First-principles data

crystal & space group & system & functional & remark & calculated E$_{g}$,surf [eV] \\
\hline
cubic NaBa$_{2}$ReO$_{6}$ (sodium barium rhenium oxide) & Fm-3m & (111)-oriented surface, half a layer of Na termination above Ba & DFT (r2SCAN) & - & 2.36 \\
BaPr2NiO5 & Immm & (100) surface, ending in BaPr2NiO5 over BaPr2NiO5 & r²SCAN+U & 4f levels left out & 2.57 \\
orthorhombic Zn$_{2}$AlO$_{2}$N(100) surface & Cmc2$_{1}$ & ZnO termination above AlN & DFT (r2SCAN) & - & 2.18 \\
orthorhombic Sr$_{2}$Ga$_{2}$S$_{5}$ (strontium gallium sulfide) & Pbca & (100)-oriented surface, half a layer of Sr$_{2}$S$_{2}$ termination above Ga, S, S, Ga, S, Sr$_{2}$S$_{2}$, S, Ga, S, S, Ga, Sr$_{2}$S$_{2}$ and Ga & DFT (r2SCAN) & - & 2.75 \\
trigonal GaGeO$_{3}$(0001) surface & P-31m & Ge termination above 3 O & DFT (r2SCAN) & - & 0.00 \\
monoclinic C$_{13}$H$_{11}$CdCl$_{2}$NO$_{5}$(10-1) surface & P2$_{1}$ & H termination above H (out of HCl), CN, H (out of C$_{2}$H), C$_{2}$H$_{2}$ (out of C$_{2}$H$_{3}$), 3 C, H, H (out of C$_{2}$H$_{3}$), 2 C (out of C$_{2}$H), Cl (out of HCl) and Cl & r²SCAN+rVV10 & - & 2.21 \\
rhombohedral AgCSO$_{3}$F$_{3}$(0001) surface & R-3 & 3 F termination above C & r²SCAN+rVV10 & - & 3.33 \\
2H-AuAlO2 & P63/mmc & (10-10) surface, ending in AuO2 over 2 Al & DFT (r2SCAN) & - & 0.60 \\
PrY3S6 & P21/m & (001) surface, ending in S over YS & DFT (r2SCAN) & 4f levels left out & 1.37 \\
delafossite CuRhO$_{2}$(01-15) surface & R-3m & half a layer of Cu termination above RhO$_{2}$ & DFT (r2SCAN) & - & 0.63 \\
cubic SnF$_{3}$ (tin fluoride) & Fm-3m & (100)-oriented surface, F termination above Sn$_{2}$F$_{4}$ & DFT (r2SCAN) & - & 3.18 \\
triclinic C$_{2}$H$_{6}$K$_{3}$O$_{8}$P(010) surface & P-1 & O termination above K & r²SCAN+rVV10 & - & 4.72 \\
Sr3BiN & Pm-3m & (100) surface, ending in half a plane of Sr2N over SrBi & r²SCAN+rVV10 & - & 0.28 \\
monoclinic Ge$_{2}$SiS$_{4}$(100) surface & P2$_{1}$/c & Ge termination above S & r²SCAN+rVV10 & - & 2.50 \\
triclinic BaCuP$_{2}$O$_{7}$(001) surface & P-1 & CuPO$_{3}$ termination above O & DFT (r2SCAN) & - & 1.62 \\
tetragonal BaY$_{2}$PtO$_{5}$ (barium yttrium platinum oxide) & P4/mbm & (101)-oriented surface, Y termination above O & DFT (r2SCAN) & - & 1.30 \\
orthorhombic CuCrSnS$_{4}$ (copper chromium tin sulfide) & Imma & (110)-oriented surface, half a layer of Cu termination above S & DFT (r2SCAN) & - & 0.70 \\
monoclinic Na$_{2}$CrO$_{4}$·4H$_{2}$O(011) surface & P2$_{1}$/c & H termination above H and Na$_{2}$O$_{3}$ & DFT (r2SCAN) & - & 2.75 \\
rutile MgF2 & P42/mnm & (100) surface, ending in F over Mg & DFT (r2SCAN) & - & 7.60 \\
marcasite-type FeP2 & Pnnm & (010) surface, ending in P over Fe & DFT (r2SCAN) & - & 0.17 \\
tetragonal Cu$_{4}$SiP$_{8}$(110) surface & I4$_{1}$/a & Cu termination above P, Cu and P & DFT (r2SCAN) & - & 0.00 \\
tetragonal Sn$_{2}$MoO$_{6}$ (tin molybdenum oxide) & P4$_{2}$/mnm & (101)-oriented surface, O termination above Sn, O, O and Mo & r²SCAN+U & - & 1.23 \\
pyrite-type PtP$_{2}$(111) surface & Pa-3 & 3 P termination above P & DFT (r2SCAN) & - & 0.00 \\
triclinic Zr$_{3}$(AsO$_{4}$)$_{4}$(O$_{2}$)$_{2}$(1-11) surface & P-1 & O (out of 3 O) termination above 2 O (out of 3 O) and O & DFT (r2SCAN) & - & 1.12 \\